DFT results

Task: estimate the PBE0 result for the H–H complex (H_i–H_i) in rhombohedral lanthanum aluminate.
Answer: binding energy (positive if they attract) (H_i(-1) + H_i(-1) → H_i–H_i(-2)) -0.29 eV